Simulation summary

ScNbSi$_{2}$ (space group #26); DFT (LDA); electronic DOS in a window of about ±0.2 eV centered on the Fermi energy 0.266 states/eV per atom